Calculated properties

- Pd(111)/In2O3(0001) (corundum structure) interface: r²SCAN+rVV10 (remark: this method failed a lab check: a work of adhesion's change between two substrates) ideal work of separation (W_sep) 1.40 J/m^2, interfacial work of adhesion (bounded above by 2γ of the metal) 1.40 J/m^2, contact angle θ 105 °
- hexagonal InN(0001)A with a cubic Cs2PtCl6(111) overlayer: r²SCAN+rVV10 separation work 0.774 J/m^2, minimum atom–atom distance between film and substrate 1.73 Å
- hexagonal WSe2(0001) with a tetragonal Sm2O2Te(101) overlayer: r²SCAN+rVV10 separation work 0.494 J/m^2, minimum atom–atom distance between film and substrate 3.12 Å, interface dipole -1.57 eV
- trigonal GaAsO4(0001) with a trigonal PtS2(0001) overlayer: r²SCAN+rVV10 separation work 0.408 J/m^2, minimum atom–atom distance between film and substrate 2.38 Å, interface dipole -0.842 eV